DFT results

Crystal; Space group; System; Method; Remark; Result
Al₂In₂SbAs₃; P4̄m2; uniaxially strained by -0.75% along [001]; HSE06; -; "theoretical lowest direct band-gap energy E_dir 1.063 eV; E_strained − E_unstrained 0.271 meV atom⁻¹; uniaxial tensile stress (negative in compression) -0.428 GPa"
MnGe₂SeTe₂; P3m1; -; PET-OMat-S (machine-learned potential); "not the ground state; doubtful: it includes the strain energy of another functional's geometry"; formation energy -0.13 eV/atom
SbS₂; C2; lattice fixed to that of AsS₂; HSE06+D3(BJ); -; theoretical VBM–CBM gap 1.12 eV
AlPd₆Ta; P4/mmm; -; HSE06; -; bulk elastic modulus 198 GPa
tin monophosphide (SnP); R3m; -; r2SCAN+rVV10; -; volume per atom 26.6 Å³ per atom
SnIn₂Ag; P4mm; -; WC; doubtful; mean Fermi velocity ⟨vF⟩ 8.395 10⁵ m/s
PtLaAsO₆; P312; -; G0W0+BSE; doubtful; "binding energy Eb of the lowest-energy direct exciton 1.688 eV; E_opt (first bright exciton) 3.450 eV; real part of the complex refractive index at 589 nm with excitonic effects 2.104"
AlCoIrTa; P4mm; -; LDA; -; volume per atom 13.3 Å³ per atom